hydroxylated α-cristobalite SiO₂(101) (4.9 OH/nm², single silanols), etch step (*O)3Ge(OH) + HF(g) + H2O(g) → (*O)3GeF + H2O(g) + H2O(g) (HF replacing OH, with H2O as the proton's relay; Ge in place of the reacting Si atom), in-plane cell area of 1.63 nm²
functional: transition-state theory on rev-vdW-DF2//r2SCAN+rVV10
remark: r2SCAN+rVV10 missed its lab check on barriers; a lower path may exist; the products lie above the transition state
common logarithm of the rate coefficient in s⁻¹ for crossing the barrier from the adsorbed state at 25 °C: 0.8
common logarithm of the rate coefficient in s⁻¹ for crossing the barrier from the adsorbed state at 250 °C: 5.6
common logarithm of the rate coefficient in s⁻¹ for crossing the barrier from the adsorbed state at 600 °C: 8.1

W(110) + 3.5 O nm⁻² (terrace), etch step *WO2 + *O → WO3(g) (the W is an adatom, and takes O from the terrace), cell area 1.13 nm²
functional: transition-state theory on r2SCAN+rVV10
remark: not checked against measurements; the products lie above the transition state
log10(k [s⁻¹]) of the activated step at 25 °C: -0.1
log10(k [s⁻¹]) of the activated step at 250 °C: 5.7
log10(k [s⁻¹]) of the activated step at 600 °C: 8.8

otherwise H-terminated Si(001)-(2×1), reaction Si3H8(g) → SiH(SiH3)2* + H* (dissociative adsorption) at the two atoms of one dimer (bare Ge and bare Ge), surface supercell of 2.36 nm²
functional: transition-state theory on HSE06-D3(BJ)//r2SCAN+rVV10
remark: r2SCAN+rVV10 missed its lab check on barriers
log10 of the rate coefficient in s⁻¹ for crossing the barrier out of the adsorbed state at 800 °C: 9.9
log10 of the rate coefficient in s⁻¹ for crossing the barrier out of the adsorbed state at 1000 °C: 10.3

otherwise Cl-terminated Si(001)-(2×1), reaction Si(SiH3)4(g) → Si(SiH3)3* + SiH3* (dissociative adsorption) at the two atoms of one dimer (bare Si and bare Si), simulation cell of area 2.36 nm²
functional: transition-state theory on HSE06-D3(BJ)//r2SCAN+rVV10 with a ωB97M-V cluster correction
remark: r2SCAN+rVV10 missed its lab check on barriers
common logarithm of the rate coefficient in s⁻¹ for reaction from the adsorbed state at T = 400 °C: 2.9
common logarithm of the rate coefficient in s⁻¹ for reaction from the adsorbed state at T = 600 °C: 5.3
common logarithm of the rate coefficient in s⁻¹ for reaction from the adsorbed state at T = 800 °C: 6.8
common logarithm of the rate coefficient in s⁻¹ for reaction from the adsorbed state at T = 1000 °C: 7.8